DFT results

According to DFT (r2SCAN), Ni at the Cu(111)/Ru(0001) coincidence interface (one solute atom per 0.72 nm², matched at 13:12 surface cells, rotated by 16.1°, Ru strained by -2.7% and -2.7%) (remark: this method missed its lab check; an idealized interface, with no sites tried inside the Ru; the conductor would break within itself first) has a ΔW_sep per solute atom (Rice-Wang), solute on the Cu fracture surface, negative for embrittlement of 0.08 eV and an areal change in interface separation energy caused by the solute, solute left on the Cu surface of 0.02 J m⁻².
According to ωB97M(2)//PBE0-D3(BJ), the gas-phase reaction SiMe2(OMe)2 + H2O → SiMe2(OH)(OMe) + MeOH (remark: not checked against measurements; the barrier from the reactants' complex may be much higher) has an enthalpy of activation at 298 K (one step, relative to separated reactants) of 106.9 kJ/mol.
At the hybrid DFT (HSE06) level, an N dangling bond (backed by two Si) near the interface of Si3N4 on Si(001) (4.4 Å into the amorphous Si3N4 from interface 1) (remark: one site in one model; one charge is only metastable; the glass itself may hold the carrier; this method missed its lab check) shows a defect level (0/-1) above EV of silicon of -0.10 eV.
According to harmonic transition-state theory on r2SCAN+rVV10//rev-vdW-DF2, the reaction Mo(CH2CHCH2)Cp(CO)2* + O* → Mo(cyclo[CCHCHCHCH])(CH2CHCH2)(CO)2* + OH* on Mo(321) (remark: the same calculation in rev-vdW-DF2 missed its lab check on barriers; the barrier may be far too high, as the path may not begin at the reactant's lowest pose) has a 200 °C forward rate constant per site at unit coverages, log10(k/s⁻¹) of -21.1, a 300 °C forward rate constant per site at unit coverages, log10(k/s⁻¹) of -15.0, a 400 °C forward rate constant per site at unit coverages, log10(k/s⁻¹) of -10.8 and a 300 °C reverse rate constant per site at unit coverages, log10(k/s⁻¹) of -18.6.
At the RPBE//rev-vdW-DF2 level, the reaction Ru(Me-amd)* + O* → Ru* + CH3NC(CH3)(O)NCH3* on Ru(10-15) (Me-amd: N,N'-dimethylacetamidinate) (remark: the saddle has no imaginary mode on a rigid slab; the saddle is only one stage's, and another may be higher; the barrier may be too low, as DFT didn't follow the whole path; DFT didn't follow the whole path) shows a barrier height from the separately adsorbed reactants of 2.70 eV.
According to HSE06 on r2SCAN geometries, an O atom (bonded to 3 In and 1 Zn; 3.76 Å from the defect) at interstitial H (charge -1; as a hydroxyl; nearest metals Zn at 2.5 Å, Zn at 2.5 Å, Zn at 2.6 Å, In at 2.7 Å and In at 2.7 Å) in amorphous In-Ga-Zn oxide (In:Ga:Zn = 2:1:3) (remark: such values missed their lab check; a learned potential made the glass; metals trap two of the electrons, and in HSE06 such forms are almost never as stable as charge +1; includes a lasting rearrangement of the glass; the sign means little, as η is near 1) has a ¹⁷O quadrupolar coupling constant C_Q of -2.77 MHz.
According to transition-state theory on CCSD(T)//PBE0-D3(BJ) with Lindemann falloff, the gas-phase reaction Nb(N(CH3)2)5 → Nb(CH3NCH2)(N(CH3)2)3 + HN(CH3)2 (remark: the same calculation in ωB97M-V missed its lab check on main-group rates) has a log10 k (s⁻¹) at 300 °C in 100 Pa N2 of 1.4.
According to HSE06 on r2SCAN geometries, an O atom (bonded to 3 In and 1 Zn; 3.80 Å from the defect) at an O vacancy (charge +2; the missing O was bonded to 3 In and 1 Zn; nearest metals In at 1.8 Å, Zn at 2.2 Å, In at 2.4 Å, In at 2.6 Å and Zn at 3.3 Å) in amorphous phase of InGaZnO4 (270 K/ps quench) (remark: such values missed their lab check; a learned potential made the glass; includes a lasting rearrangement of the glass) has a ¹⁷O quadrupolar coupling constant C_Q of 2.12 MHz.